First-principles data

Task: estimate the LAK on r²SCAN geometries result for an In atom (neighbours O at 2.15, 2.15, 2.19, 2.19, 2.23 and 2.24 Å; nearest metal Ga at 2.96 Å; 4.83 Å from the defect) at an O vacancy (charge +1; the missing O was bonded to 1 In, 1 Ga and 1 Zn; nearest metals Ga at 1.7 Å, Zn at 2.1 Å, In at 2.2 Å, Zn at 2.8 Å and Zn at 3.0 Å) in amorphous form of InGaZnO4 (remark: a learned potential made the glass; this form is never the stable one in HSE06).
Answer: s-orbital spin population in the atom's PAW sphere 0.001 electrons, on-site p spin magnetisation within the PAW radius 0.001 electrons and l = 2 spin population in the atom's PAW augmentation sphere 0.001 electrons